Calculated properties

| Formula | Space group | Case | Functional | Remark | Result |
|---|---|---|---|---|---|
| amorphous In-Ga-Zn oxide (In:Ga:Zn = 4:1:1) | - | O atom (of those within 4 Å) whose 1s level changes most at interstitial H (charge -1) | r2SCAN ΔSCF | not checked against measurements; a learned potential made the glass; without the cell's charged background, about 0.2 eV higher per unit of positive charge; some sites aren't minima in HSE06; some sites include a lasting rearrangement of the glass; most sites probably have a lower form | O 1s XPS binding-energy shift from the element's average in the defect-free film (mean over the 3 sites 3-fold coordinated by In) -0.31 eV; O 1s XPS binding-energy shift from the element's average in the defect-free film (mean over the 4 sites 4-fold coordinated by In) -0.19 eV; ΔEB(O 1s) averaged over the 3 sites with a first coordination shell of 1 In and 2 Ga, measured from the mean O value in the film without defects 0.36 eV |
| gas-phase dissociation Ru(allyl)Br(CO) → Ru(allyl)(CO) + Br | - | - | CCSD(T)//ωB97X-D3(BJ) | not checked against measurements; some of this molecule's thresholds have a large triples correction | bond dissociation energy (BDE) at 0 K 3.61 eV |
| metal-ferroelectric-metal stack of (111)-oriented Pca2_1 Hf0.5Zr0.5O2 and Pt(111) electrodes at zero bias | - | 6 cation planes thick, ordered alloy, fcc Pt strained to fit the film, abrupt single-domain model, polarization counted from cubic fluorite, polarized from bottom to top, with one O vacancy just under cation plane 6 from the bottom (by its place in the cubic fluorite), on a site that is fourfold in the bulk, one per 45 Å², neutral cell | r2SCAN+rVV10 | not checked against measurements; an electrode reconstructed | relaxed d_min(vac–Zr) 2.34 angstrom; relaxed d_min(vac–O) 2.02 angstrom; relaxed d_min(vac–Hf) 2.32 angstrom |
| sphalerite-structure ZnS:Cd (8.33 at.% of cations) | - | stress-free, one quasi-random Zn44Cd4S48 cell | r2SCAN+rVV10 | not checked against measurements | a-axis lattice constant 5.408 angstrom |
| cubic MgO | Fm-3m | substitutional Sc on the Mg site complexed with substitutional Li on the Mg site, charge 0, atom: Sc with 6 O at 2.06 to 2.15 Å, part of the defect | PBEsol ΔSCF on r2SCAN geometries | such values missed their lab check, which had only other elements | Sc 2p core-level binding energy shift relative to substitutional Sc on the Mg site in charge state +1 -0.47 eV |
| hexagonal GaN | - | substitutional O on the N site complexed with substitutional Fe on the Ga site, charge +1, spin 5/2, about Cs symmetry, nucleus: Ga with 4 N at 1.94 to 1.96 Å, 3.17 Å from the atom with the most spin, mean of 2 alike | PBEsol on HSE06 geometries | - | ⁶⁹Ga nuclear quadrupole coupling eQV_zz/h 6.43 MHz; N↑ − N↓ in the atom's Voronoi cell 0.014 electrons |
| amorphous-phase Ga2O3 | - | Ga atom (bonded to 4 O at 1.82 to 1.94 Å), defect-free, quenched sample 7 | r2SCAN with semicore states | such values missed their lab check; a learned potential made the glass | C_Q(⁷¹Ga) 16.4 MHz |
| the aqueous equilibrium [Cd(CH2N5)(H2O)5]⁺ + CH2N5⁻ ⇌ [Cd(CH2N5)2(H2O)4] + H2O | - | ligand, in any protonation state: 5-aminotetrazolate | PBE0-D3(BJ)/SMD//B3LYP-D4 with 12 explicit outer waters | the same calculation in ωB97M-V/SMD missed its lab check; the method's mean absolute error on like measurements is 3.3 log units | log10 of the stability constant at 25 °C 0.9 |
| gaseous OsBr4 | - | name: osmium tetrabromide | binary-encounter-Bethe (BEB) theory on G0W0 levels//ωB97X-D3(BJ) | not checked against measurements; a ground state's spin is unsure | σ_ion (total, electron impact, 70 eV) 23.2 Å²; σ_ion (total, electron impact, 100 eV) 21.8 Å²; σ_ion (total, electron impact, 200 eV) 16.4 Å²; σ_ion (total, electron impact, 500 eV) 9.30 Å²; σ_ion (total, electron impact, 1000 eV) 5.55 Å² |
| indium gallium oxide (amorphous, 1 In per 5 Ga) | - | O atom (bonded to 1 In and 2 Ga; 3.89 Å from the defect) at an O vacancy holding one H (charge -1; as H on metal; the missing O was bonded to 1 In and 2 Ga; nearest metals In at 1.8 Å, Ga at 2.0 Å, Ga at 2.2 Å, Ga at 3.3 Å and Ga at 3.5 Å) | r2SCAN meta-GGA | such values missed their lab check; a learned potential made the glass; metals trap two of the electrons, and in HSE06 such forms are almost never as stable as charge +1 | electric quadrupole coupling constant C_Q of the O-17 nucleus 6.01 MHz; EFG asymmetry parameter η 0.29 |
| reaction 2 MoOCl4(g) + 4 NH3(g) → Mo2N(s) + 3/2 N2(g) + 8 HCl(g) + 2 H2O(g) | - | - | RPBE//rev-vdW-DF2 | this method missed its lab check, putting depositions too far uphill | electronic contribution to the reaction energy 4.14 eV; ΔrG at 200 °C, pi = 1 bar for every gas -0.19 eV; ΔrG at 300 °C, pi = 1 bar for every gas -0.91 eV; ΔrG at 400 °C, pi = 1 bar for every gas -1.64 eV |
| cubic ZrN | Fm-3m | under a constant hydrostatic tension of 2 GPa, in shear on (110) along [1-10], other stresses relaxed, stress and strain counted from the hydrostatic state | r2SCAN meta-GGA | past the first instability in r2SCAN | strain enthalpy ΔH at shear strain γ = 14% 140.7 meV per atom; strain enthalpy ΔH at shear strain γ = 17.5% 205.7 meV per atom; strain enthalpy ΔH at shear strain γ = 21% 270.5 meV per atom; strain enthalpy ΔH at shear strain γ = 24.5% 332.9 meV per atom |
| gallium zinc oxide (amorphous, 5 Ga per 1 Zn) | - | Ga atom (bonded to 4 O; 2.53 Å from the defect) at interstitial H (charge -1; as H on metal; nearest metals Ga at 1.5 Å, Zn at 2.1 Å, Ga at 2.5 Å, Ga at 2.8 Å and Ga at 2.9 Å) | LAK on r2SCAN geometries | such values missed their lab check; a learned potential made the glass; usually not the lowest form at this charge | C_Q(⁷¹Ga) 12.7 MHz |
| F-terminated bixbyite Y2O3(111) (3.1 F nm⁻²) | - | reaction Y(NMe2)2* + F* + Ga(NMe2)3(g) → Y(NMe2)3* + GaF(NMe2)2(g) at a top Y atom (originally bonded to 3 O and 3 F), 1.94 nm² cell | r2SCAN+rVV10 | not checked against measurements; a state may be metastable | reaction energy of the ligand's uptake 1.59 eV |
| indium zinc oxide (amorphous, 1 In per 5 Zn) | - | O atom (of a hydroxyl; neighbours Zn at 2.01 Å (which has 4 O), Zn at 2.08 Å (5 O), In at 2.25 Å (5 O); H at 0.991 Å; 0.99 Å from the defect) at interstitial H (charge +1; as a hydroxyl; nearest metals Zn at 2.4 Å, In at 2.8 Å, Zn at 2.8 Å, Zn at 2.8 Å and In at 2.9 Å) | LAK with a full core hole on r2SCAN geometries | such values missed their lab check; a learned potential made the glass; includes a lasting rearrangement of the glass | chemical shift of the O K absorption edge onset vs. the same atom with the defect absent 1.69 eV; O K-edge absorption centroid shift relative to the same atom without the defect 1.15 eV |
| polar orthorhombic (Pca21) Hf0.75Zr0.25O2 with Ti on 3.12% of the cation sites | - | stress-free, one quasi-random Hf23Zr8TiO64 cell, uniform polarization reversal with oxygen crossing the cation planes, through Pbcm | DFT-LDA | not checked against measurements | polarization reversal barrier 149.0 meV per formula unit; total energy change on polarization reversal with the dopant configuration frozen -0.4 meV per formula unit; Ps along c (ΔP/2) 67.1 μC/cm² |
| Si-N bond breaking in silicon nitride (modeled by the cluster Si(NH2)3-N(SiH3)2) by an aqueous etchant of HF plus H3PO4 | - | 3 further explicit waters, etchant at 1 mol/L, its parts already together, associative path | PBE0-D3(BJ)/SMD//B3LYP-D4 | this method missed its lab check | G_rel of TS3 (Si–O formation + H transfer, 25 °C, zero at isolated reactants) -54.0 kJ mol⁻¹; ΔG(separated reactants → adduct IM3) at 25 °C -153.9 kJ mol⁻¹ |
| I adatom on Si-terminated NbSi2(10-12) at an I precoverage of 5.2 nm⁻² | - | 1.53 nm² cell | RPBE//rev-vdW-DF2 | the same calculation in rev-vdW-DF2 missed its lab check on clean surfaces | E_ads (negative if bound) -1.93 eV; adsorption energy relative to that on the clean surface (positive = destabilized) 0.33 eV |
| ZB GaAs | - | Mn at an interstitial site, charge +2, 5 unpaired electrons, no free-carrier scattering, 1e20 defects/cm³ | PBEsol (partly with r2SCAN force constants) + T-matrix and Boltzmann transport | the same calculation in r2SCAN missed its lab check on dopants that give free carriers; the defect's scattering is probably a little low; leaves out scattering by the defect's spin or reorientation | κL (300 K, massless defect, IFC perturbation only) 28.6 W m⁻¹ K⁻¹ |
| elementary step *N2H4 → 2 *NH2 on Ru(10-15) in the presence of 5.9 preadsorbed C2H5 species per nm² | - | 1.35 nm² cell | harmonic transition-state theory on RPBE//rev-vdW-DF2 | the layer has a lower arrangement that the search missed; the layer rearranges into a higher form than its reference, and a lower one may exist; the search may have missed a lower arrangement of the layer; any barrier to entering the layer is left out | log₁₀ of the reaction probability per gas-surface collision at 300 °C, without blocking by the layer -12.2 |
| CH3 adsorbed on an Al/Ni-terminated NiAl(110) slab already carrying 1.2 iPr-amd per nm² | - | 1.64 nm² cell, iPr-amd: N,N'-diisopropylacetamidinate | RPBE//rev-vdW-DF2 | the same calculation in rev-vdW-DF2 missed its lab check on clean surfaces | E_ads (negative if bound) -0.96 eV |
| reaction HF* → F* + H* on Si-terminated MnP-type RhSi(011) (axes b < a < c) precovered with 10.1 F per nm² | - | 1.58 nm² cell | optB88-vdW//rev-vdW-DF2 | the same calculation in rev-vdW-DF2 missed its lab check on clean surfaces' barriers; the layer has a lower arrangement that the search missed; the surface itself rearranges; counts from the reactant's rearranged layer; the top may be too high, as its layer is in a higher form than the reactant's; may include a further rebuilding of the surface; any barrier to entering the layer is left out | transition-state energy relative to the gas-phase reactant 0.08 eV |
| Si–O bond cleavage in Si(OH)F2-OSiH3 (a cluster model of SiO2) by H3PO4 in aqueous solution | - | no further explicit waters, etchant at 1 mol/L, associative path | LC-ωPBE-D3(BJ)/SMD//B3LYP-D4 | this method missed its lab check | free energy of activation ΔG_act (25 °C, max. rise from reactants or any prior minimum) 53.8 kJ mol⁻¹; base-10 logarithm of the per-bond Eyring rate in s⁻¹ at 25 °C and an etchant concentration of 1 mol L⁻¹ 3.4 |
| a C vacancy with added H near the interface of SiO2 on the polar faces of 4H-SiC | - | 3.8 Å into the 4H-SiC from interface 1, the Si face, (0001), of 4H-SiC against SiO2 | HSE06 hybrid DFT | one site in one model; not checked against measurements | E_bind of H (isolated-atom reference, positive = stable against loss of the atom), same charge +2 with and without the atom 1.89 eV; E_bind of H (isolated-atom reference, positive = stable against loss of the atom), same charge +1 with and without the atom 2.72 eV; E_bind of H (isolated-atom reference, positive = stable against loss of the atom), same charge 0 with and without the atom 2.41 eV; energy required to remove the bound H as a free atom when the Fermi level lies at the 4H-SiC valence band maximum (VBM) 2.54 eV; energy gain on capture of a neutral H atom from vacuum (Fermi level at the centre of the 4H-SiC gap, positive if exothermic) 2.72 eV |